compound	symmetry	theory	states at the Fermi level [per eV per atom]
W2Rh3Ir3	Amm2	r2SCAN	0.63
CoNi<sub>8</sub>Rh<sub>4</sub>	C2/m, #12	r2SCAN	0.93
MgRh<sub>5</sub>In<sub>4</sub>	P4/mmm, #123	r2SCAN	0.24
BaAl4	I4/mmm	r2SCAN	0.23
Ta<sub>3</sub>MnFe<sub>2</sub>	Cmmm, #65	r2SCAN	0.57
BaPd<sub>2</sub>Zn<sub>2</sub>	I4/mmm, #139	r2SCAN	0.34
ScTi<sub>2</sub>InN	P4/mmm, #123	r2SCAN	0.52
La2Sb5	P21/m	r2SCAN+rVV10	0.030